DFT results

Formula & Case & Functional & Remark & Result \\
\hline
non-crystalline InGaZnO$_4$ formed by cooling at 270 kelvin per picosecond & Zn atom (neighbours O at 1.94, 1.95, 2.05, 2.18 and 2.36 Å; nearest metal Zn at 2.74 Å; 4.52 Å from the defect) at interstitial H (charge 0; as H on metal; nearest metals Zn at 1.7 Å, Zn at 1.7 Å, Zn at 2.6 Å, Zn at 2.7 Å and Zn at 3.0 Å) & LAK on r²SCAN geometries & a learned potential made the glass; the isotropic part lacks core polarization; this form is never the stable one in HSE06 & Fermi contact term a$_{iso}$ for ⁶⁷Zn -11.7 MHz; ⁶⁷Zn hyperfine coupling A$_{xx}$ (smallest-magnitude principal value) -7.3 MHz; principal value of A(⁶⁷Zn) with the second-largest magnitude -11.4 MHz; largest-magnitude principal component of the zinc-67 hyperfine interaction -16.3 MHz \\
amorphous SiO$_2$ surface with a coverage of 4.1 OH/nm² & etch step (*O)3SiCl + HF(g) → (*O)2SiClF + *OH (HF breaking the Si-O back bond), at the Si that starts bonded to O at 1.61, O at 1.63, O at 1.64 and Cl at 2.01 Å, whose 1.64 Å bond breaks, 1.45 nm² cell & HSE06-D3(BJ)//r²SCAN+rVV10 with a ωB97M-V cluster correction & r2SCAN+rVV10 missed its lab check on barriers; one patch of a glass that a learned potential made; one site of one small amorphous model; the surface is metastable, as it has a lower form & E$_a$ (from the adsorbed state) 1.45 eV; transition state energy E$_{TS}$ referenced to the free reactants 0.82 eV; backward barrier 2.00 eV \\